Ti5Nb2Mo4 (space group P-1) | r²SCAN | nearest-neighbour Ti–Mo distance 2.53 Å | nearest-neighbour Nb–Mo distance 2.67 Å
In6LaY (space group P-6m2) | r²SCAN | E_f -0.52 eV atom⁻¹
CsF5Rh (space group Imma) | r²SCAN | avg. Bader vol. (Cs) 33.8 Å3 | avg. Bader vol. (Rh) 10.8 Å3 | avg. Bader vol. (F) 15.7 Å3
Pt2ScSrZr (space group I-4m2) | r²SCAN | plasma frequency ω_p 2.81 eV | Fermi-surface rms average of v_F 2.67 ×10⁵ m/s | product of resistivity and mean free path 19.3 ×10⁻¹⁶ Ω m² | plasma frequency along the direction where it is lowest 2.75 eV | largest principal plasma frequency 2.94 eV | figure of merit ρλ along the optimal transport axis 17.1 ×10⁻¹⁶ Ω m²